DFT results

At the r²SCAN level, Mo10B5C (F222) (far pair) shows a d_min(C–C) of 5.843 angstrom.

At the PBEsol level, orthorhombic ZrP₂O₇ (Pnnm) shows an E_f of -2.70 eV/atom.

According to HSE06, tetragonal zirconium titanium vanadium nitride ZrTi₂V₂N₅ (I4/mmm) has an average DOS within approximately ±0.2 eV of the Fermi level of 0.429 states/eV per atom.

According to MACE-MPA-0 (machine-learned potential), trigonal intermetallic PdNiIn₂Bi (P3m1) has a volume per atom of 21.0 Å3/atom.